DFT results

A neutral Ta vacancy in TaFePt2 [P4/mmm] (32-atom cell, from the pure elements) was studied in PBEsol, where its formation energy equals 2.3 eV. Within OFR2, the point defect V_La^0 in SrLa2Ag2Al7 [C2/m] (36-atom cell, μi = μi(pure element)) (remark: doubtful: it includes the strain energy of another functional's geometry) is found to have a formation energy of 2.7 eV. A neutral In vacancy (next to 2 In and 10 Sn) in In3Sn5 [Pmmm] (32-atom cell, In-rich) was studied in PBEsol (remark: doubtful), where its formation energy equals 0.3 eV. Within PET-MAD-S 1.6 (machine-learned potential), the point defect V_Ta^0 (next to 8 Nb and 6 Ta) in Ta5Nb4Pd [P4/mmm] (40-atom cell, μi = μi(pure element)) is found to have a formation energy of 2.9 eV.